Q: What does DFT-HSE06 give for Bi2Si2O7 (Fd-3m)?
A: The net moment is 0.0 μB per atom.

Task: estimate the DFT-r2SCAN result for the (201) surface of GaSnSbO6 (P42nm) (remark: may be polar).
Answer: surface energy 1.6 J/m²

Q: What does DFT-HSE06 give for Ga4N3 (C2/m)?
A: The net moment is 0.0 μB per atom.

Q: What does DFT-HSE06 give for AsP7 (P3m1)?
A: The net moment is 0.0 μB per atom.

Task: estimate the r2SCAN+U result for NiRhO3 (R-3).
Answer: net moment 0.2 μB per atom

Task: estimate the r2SCAN+U result for CoVO4 (P2/c).
Answer: density 5.33 g/cm³ and energy above competing phases 73 meV/atom

Task: estimate the ensemble Monte Carlo (on r2SCAN's valleys corrected by HSE06) result for AgHg2GaS4 (I-42m) (bands: hse06, direction: fastest, kelvin: 300, field: 100, length: 50).
Answer: mean velocity of electrons over their first 50 nm at 100 kV/cm 3.21 10⁷ cm/s and electron mobility along the field by Monte Carlo 670 cm²/(V s)

Q: What does AMSET without the carriers' screening of phonons (r2SCAN's bands fitted to HSE06's, with spin-orbit coupling) give for K4CdGa12Sb6P4 (I-43m) (temperature: 900, bands: hse06, carriers: electrons, doping: 19)?
A: The mobility of electrons at 900 K by AMSET is 59 cm²/(V s), the mobility of electrons at 900 K by AMSET along the second-best axis is 59 cm²/(V s), the share of polar phonons in the pure crystal's scattering of electrons at 900 K is 96 %, the rate at which polar phonons scatter electrons in the pure crystal at 900 K is 69.5 per ps, the mobility with 10¹⁹ electrons per cm³ at 900 K by AMSET is 51 cm²/(V s) and the conductivity with 10¹⁹ electrons per cm³ at 900 K by AMSET is 82 S/cm.